[r2SCAN on r2SCAN+rVV10 geometries] clean m-HfO2(-111), Cl atom (in Cl5W; bonded to W, and to Hf of the surface; one of 2 alike) of reacted WCl6 (split into Cl5W (on Hf and O) and Cl (on Hf)), surface coverage 0.76 nm⁻² (remark: other products may be lower): Q_Bader of Cl (ground state) = -0.56 e, final-state partial charge on Cl from Bader analysis, including the charge of the core hole = 0.04 e, Bader electrons gained by the adsorbate upon core-hole creation (overestimates the charge transfer) = 0.18, CLS_max − CLS_min for Cl 2p3/2 over like atoms (initial state) = 0.19 eV